DFT results

r2SCAN meta-GGA gives an additional tin atom in the amorphous Ni50Zr50 matrix (relaxed from the largest voids, mean over sites) (remark: this method missed its lab check; a learned potential made the glass; some hops end in hardly any well; single hops understate the barrier to diffusion) a lowest hopping barrier (single jump) of 1.10 eV.